r2SCAN predicts that CuPtSc (I4mm) has a ρ_0λ within the basal plane of 13.81 10⁻¹⁶ Ω m² and a ρ_0λ along c of 10.51 10⁻¹⁶ Ω m². HSE06 gives K2CaSnS4 (P2/m) a wavenumber of the lowest-lying optical phonon at the Brillouin zone centre (negative if imaginary) of 66.61 cm⁻¹. MACE-MPA-0 (machine-learned potential) predicts that As2Ba2OZn2 (I4/mmm) has a heat of formation of -0.96 eV per atom. MACE-MPA-0 (machine-learned potential) gives GeS2 (I-42d) (remark: without LO-TO splitting) a highest optical phonon frequency at Γ of 351 cm⁻¹. As measured, CaO3Si (wollastonite, P-1) has a refractive index of 1.632 (at 589 nm, single listed value). r2SCAN gives CaO3Si (P212121) a wavenumber of the lowest-lying optical phonon at the Brillouin zone centre (negative if imaginary) of 67.69 cm⁻¹, an average high-frequency dielectric constant of 2.700 and a long-wavelength refractive index n_∞ averaged over polarisation directions of 1.643. r²SCAN-L predicts that Ag3RuSi4Yb2 (C222) has a mean density of states in a window of roughly ±0.4 eV centred on E_F of 0.464 states/eV per atom and an alloy formation enthalpy from the I4/mmm parent compounds YbRu2Si2 and YbAg2Si2 of 50.31 meV atom⁻¹. GW (G0W0 from PBE) gives ordered Na0.5Rb0.5LaTe2 (P2/m) a calculated band gap of 2.31 eV. SevenNet-l3i5 (machine-learned potential) gives HfO4ScTi2 (P2/m) a bulk elastic modulus of 237 GPa. When Ca2O4Sn (Pbam) at ambient pressure is measured, the band gap is 5.05 eV. HSE06 predicts that Ca2O4Sn (Pbam) (at 6 GPa) has a calculated min. direct gap of 4.845 eV. r2SCAN predicts that ordered Cd0.6Hg0.4Te (R3m) (remark: doubtful: the gap is so narrow that the bands may be inverted) has a reciprocal of the direction-averaged inverse hole effective mass of 0.072 m₀. AM05 predicts that ordered In0.6Al0.4As0.2Sb0.8 (R3m) has a cell volume per atom of 31.4 Å3/atom. HSE06 gives Al4GaInP2Sb4 (Cm) a highest Gamma-point phonon wavenumber of the calculated cell of 430.4 cm⁻¹ and an alloy formation enthalpy from the Imm2 parent compounds GaAl2PSb2 and InAl2PSb2 of 1.134 meV atom⁻¹. AM05 gives AuMnPt6 (Fm-3m) (remark: not the ground state) a spin polarisation near the Fermi level of -8.56 % and a maximum spin magnetic moment on a single atom of 4.034 μ_B. r2SCAN predicts that AgHf3 (P4/mmm) has a calculated density of 12.84 g cm⁻³, an avg. NN distance r_NN of 3.030 Å, a lattice parameter a of 3.159 Å, a lattice constant c of 8.339 Å and an average distance from the Ag site to its 12 nearest neighbors of 3.056 Å. r2SCAN gives ordered GaP0.25As0.75 (P-4m2) a calculated density of 5.024 g cm⁻³, an avg. NN distance r_NN of 2.423 Å, a lattice parameter a of 3.971 Å, a lattice constant c of 11.21 Å and an average distance from the Ga site to its 4 nearest neighbors of 2.430 Å. HISS gives CGe13 (I-4m2) a cell volume per atom of 20.7 Å3/atom.